Computed values

At the r²SCAN level, β-Cr2N (uniaxial [0001] strain of -1.6%) shows a density of states within about 0.2 eV of the Fermi energy of 0.973 states/eV per atom, a total energy per atom referenced to zero strain of 1.558 meV/atom and an axial stress under uniaxial loading (tensile positive) of -3.830 GPa.
At the r²SCAN level, Na2MgTiS4 (space group I-42m) shows a cell volume per atom of 21.0 Å^3/atom.
At the r²SCAN level, Cd4Se2STe (space group No. 121) shows a density of 5.398 g/cc, a mean nearest-neighbour distance of 2.620 angstrom, a unit-cell parameter a of 6.186 angstrom, a length of lattice vector c of 12.34 angstrom and an average distance from the Cd site to its 4 nearest neighbors of 2.679 angstrom.
According to PBEsol+DMFT, VIn2AlO6 (space group No. 146) has a largest persistent d-electron local moment in the paramagnet of 1.960 μ_B and a maximum equal-time d-shell moment of 2.143 μ_B.
According to MACE-MPA-0 (machine-learned potential), Pb2Si3O8 (space group C2/m) (remark: without LO-TO splitting) has an ω_max(Γ) of 781 1/cm.
According to GGA-PBEsol, CaY2ZrO6 (space group No. 146) (+2.25% [0001]/[11-20] shear strain) has an electron effective mass m* of 0.66 m0.
According to PET-MAD-S 1.6 (machine-learned potential), LaZnHfAs3 (space group No. 11) (remark: without LO-TO splitting) has an ω_max(Γ) of 225 1/cm.
At the HSE06+D3 level, Te2I (space group No. 12) (+2.25% [001]/[010] shear strain) shows a mean nearest-neighbour distance of 2.922 angstrom, a smallest first-neighbour distance of tellurium of 2.806 angstrom and a d_max from Te to its first coordination shell of 3.080 angstrom.
According to MACE-MPA-0 (machine-learned potential), Ga3B2SbN3As3 (space group P31m) has an elastic stiffness constant C44 of 23.09 GPa, a Poisson's ratio νH in the Hill approximation of 0.312, a longitudinal sound velocity vl (polycrystalline) of 4.489 km s⁻¹, a speed of sound (shear waves, polycrystal) of 2.344 km s⁻¹ and a Debye characteristic temperature from elastic data of 314.0 K.
At the r²SCAN-L level, F (space group No. 12) (remark: doubtful) shows a directional harmonic mean hole mass ⟨1/mh*⟩⁻¹ of 4.050 m0.
At the r²SCAN level, Hf6CrSn2 (space group No. 189) ((10-10)-plane biaxial strain: +3.6%) (remark: doubtful: two programs disagree under PBEsol) shows an Im(ñ) at 589 nm of 2.760.
According to rev-vdW-DF2, SnPbSeTe (space group No. 129) ((001)-plane biaxial strain: +1.5%) (remark: doubtful) has a total energy per atom referenced to zero strain of 5.183 meV/atom.
According to PET-OMat-S (machine-learned potential), BiSb3Te6 (space group No. 12) (ordered C2/m structure with 37% unlike-atom pairs) has an E_f of -0.02 eV/atom.
At the GGA-PBEsol level, SrAu3Al2 (space group No. 191) shows a K0 of 92 GPa.
According to vdW-DF3-opt1, Ti2RuNiSb2 (space group No. 122) has an electron effective mass m* of 1.00 m0.
According to MACE-MPA-0 (machine-learned potential), CoPtCu5 (space group No. 160) has a G_VRH of 60.50 GPa, an isotropic Young's modulus in the Voigt–Reuss–Hill (VRH) scheme of 160.5 GPa, an elastic stiffness constant C11 of 272.1 GPa, an elastic stiffness constant C12 of 121.3 GPa, an elastic stiffness constant C13 of 88.01 GPa and an elastic stiffness constant C33 of 252.8 GPa.
According to HSE03, Mg2Pt4B (space group No. 65) (remark: doubtful: differences from other cells or methods may come from unequal k-meshes, smearings or other settings) has a density of states within about 0.2 eV of the Fermi energy of 0.236 states/eV per atom.
According to HSE, Ca6HfS8 (space group No. 225) has an E_f of -2.20 eV/atom.
At the r²SCAN level, Ti4CoGa3 (space group Pmm2) shows a density of 6.245 g/cc, a mean nearest-neighbour distance of 2.510 angstrom, a unit-cell parameter a of 3.093 angstrom, a lattice constant b of 3.990 angstrom, a length of lattice vector c of 9.903 angstrom and an average distance from the Ti site to its 7 nearest neighbors of 2.690 angstrom.
According to GGA-PBEsol, W11Ru (space group No. 71) has a cell volume per atom of 15.5 Å^3/atom.
At the DFT-LDA level, gamma-ZrH (remark: doubtful) shows a mean Fermi velocity ⟨vF⟩ of 3.207 10⁵ m/s.
At the HSE level, Mg4AuCu2Al (space group No. 12) (+2.25% [100]/[010] shear strain) shows a computed band gap of 0.00 eV.
At the GGA-PBEsol level, Mg4NiPtS8 (space group C2/m) (+0.8% uniaxial strain along [100]) (remark: doubtful: the average over energy may be far from the value at the Fermi level itself, and can even change the other way) shows a density of states within about 0.4 eV of the Fermi energy of 0.352 states/eV per atom.
At the GGA-PBEsol level, Ta15Ru (space group Pm-3m) (at 5 GPa) shows a cell volume per atom of 17.0 Å^3/atom.